First-principles data

crystal  system  theory  remark  mean length of the stretching bonds [Å]
a-SiO2 (4.1 OH/nm²)  band of the Si-O stretch of OH bonded to Si (mixed with the bend of OH bonded to Si; motion of the slab's own bonds; the higher in wavenumber of 2 such; one mode per cell) at the reacting site after the step O-H* + SiH3(NiPr2) → O-SiH3* + HNiPr2, 1.5 nm² cell  PBEsol  one small patch, and a learned potential made the glass; the product may have lower forms  1.599